Calculated properties

| compound | space group | method | lattice constant a [Å] | lattice constant c [Å] |
|---|---|---|---|---|
| trigonal Si$_{2}$GeSn | No. 156 | r²SCAN | 4.074 | 13.46 |